Simulation summary

[r2SCAN+rVV10] ordered WTeSe0.5S0.5 in P-1, #2: volume = 23.2 Å3/atom
[r2SCAN] Ag2 Ba2 O2 Se2 Zn1 in Cmce, #64, (511)-oriented surface: ionisation energy = 3.83 eV